Task: estimate the RPBE//rev-vdW-DF2 result for CH3C adsorbed on Si-terminated C49-TiSi2(021) (axes a < c < b) (remark: the same calculation in rev-vdW-DF2 missed its lab check).
Answer: formation energy (against CH4(g) and H2(g)) 2.07 eV